strained cells' levels (r2SCAN, without spin-orbit coupling) predicts that CuSbTe2 in Pnma (temperature: 600, bands: hse06, carriers: electrons, doping: 19) has a conduction-band deformation potential of 2.0 eV. strained cells' levels (r2SCAN, without spin-orbit coupling) predicts that HgMgBaSb2 in Pnma (temperature: 600, bands: hse06, carriers: electrons, doping: 19) has a conduction-band deformation potential of 3.4 eV.